Crystal	Space group	Functional	Calculated largest energy gap near the Fermi level [eV]	Calculated HOMO-LUMO gap [eV]
GdNiSb	F-43m	r2SCAN meta-GGA	0.275	0.275
orthorhombic SnSrSeTe	Pmm2, no. 25	r2SCAN meta-GGA	0.555	0.555